Compound  Case  Method  ⟨d_NN⟩ [Å]  Minimum first-shell distance around Mg [Å]  Longest Mg bond length in the first coordination shell [Å]
rocksalt MgO  +3% shear deformation between [110] and [001]  DFT-PBEsol  2.108  2.108  2.108